With r2SCAN, we obtain for the (01-11) surface of Nb5WOs2 in P3_121 a surface energy of 3.04 J/m². Calculations on the (11-21) surface of silver hydrogen difluoride in P-6m2 with r2SCAN yield a surface energy of 0.23 J/m². Calculations on the (111) surface of Mg2Pt4Si in P4/mmm with r2SCAN yield a surface energy of 1.60 J/m². Calculations on the (001) surface of K3Sr2Ca2Bi3F20 in I41/amd with r2SCAN yield a surface energy of 0.30 J/m². Calculations on the (001) surface of Ag7Bi8As9 in Pm with r²SCAN+rVV10 yield a surface energy of 0.50 J/m². With r2SCAN, we obtain for the (010) surface of orthorhombic silicon(IV) sulfide a surface energy of 0.03 J/m². Calculations on the (211) surface of Na4IrPt6Ga6 in Im-3m with r2SCAN yield a surface energy of 0.91 J/m². Calculations on the (21-31) surface of RbIn3Ta3WO12 in R-3m with r2SCAN (remark: perhaps lowered by a distortion) yield a surface energy of 0.82 J/m². Calculations on the (101) surface of fct CoPt with r2SCAN yield a surface energy of 1.83 J/m². With r2SCAN, we obtain for the (001) surface of Ru2Ir3B3 in Amm2 a surface energy of 2.07 J/m². Calculations on the (110) surface of KNbTe2 in P21/m with r²SCAN+rVV10 yield a surface energy of 0.41 J/m². With r2SCAN, we obtain for the (100) surface of Ra2InPaO6 in P4/mmm a surface energy of 0.98 J/m². With r2SCAN, we obtain for the (110) surface of AuAl in Pnma a surface energy of 1.13 J/m². With r²SCAN+rVV10, we obtain for the (001) surface of K2TiS3 in Cmcm a surface energy of 0.38 J/m². With r²SCAN+rVV10, we obtain for the (114) surface of Cs2ZnSe2 in I4/mmm (remark: perhaps lowered by a distortion) a surface energy of 0.23 J/m². Calculations on the (10-12) surface of ZrV17B36 in P6/mmm with r2SCAN yield a surface energy of 2.94 J/m².